DFT results

monoclinic CdMg₂Se₃ (Cc, No. 9), substitutional I on the Se site (site 2 of 3), sublattice concentration 1/18 by WC -> computed width of the largest electronic gap close to EF 1.806 eV, computed HOMO-LUMO gap 0.000 eV
orthorhombic In₆AgZnAu₄Y₄Ca₂ (Imm2, No. 44) by r²SCAN -> electronic density of states near the Fermi level (within about 0.4 eV) 0.349 states/eV per atom, mixing energy relative to CaY₂Au₂AgIn₃ and CaY₂Au₂ZnIn₃ in the Imm2 structure -0.460 meV per atom
NbNiSn (F-43m), neutral Ni vacancy, 24-atom cell, from the pure elements by PBEsol -> defect formation enthalpy ΔHf 1.04 eV
trigonal Nb₂LiNaSe₄ (P-3m1, No. 164) by PET-MAD-S 1.6 (machine-learned potential) -> shear modulus (VRH average) 44.18 GPa, isotropic Young's modulus in the Voigt–Reuss–Hill (VRH) scheme 109.0 GPa, elastic stiffness coefficient c11 142.0 GPa, elastic stiffness coefficient c12 49.96 GPa, elastic stiffness coefficient c13 32.21 GPa, elastic stiffness coefficient c33 109.6 GPa